Calculated properties

* Cr<sub>5</sub>O<sub>12</sub> (No. 60): r²SCAN+U K<sub>0</sub> 68 GPa
* Bi<sub>3</sub>In<sub>3</sub>La<sub>2</sub> (No. 47): r²SCAN+rVV10 K<sub>0</sub> 55 GPa
* B20 RuGe (No. 198): r²SCAN+rVV10 K<sub>0</sub> 195 GPa
* TbCu2Al3 (P6/mmm): DFT-r2SCAN K<sub>0</sub> 109 GPa
* laurionite-type barium hydroxide iodide: DFT-r2SCAN K<sub>0</sub> 22 GPa
* Fe<sub>2</sub>LaSr<sub>2</sub>O<sub>7</sub> (No. 67): DFT-r2SCAN K<sub>0</sub> 149 GPa
* InMg<sub>2</sub>BiN<sub>4</sub> (No. 31): DFT-r2SCAN K<sub>0</sub> 120 GPa
* aurostibite (gold diantimonide): DFT-r2SCAN K<sub>0</sub> 81 GPa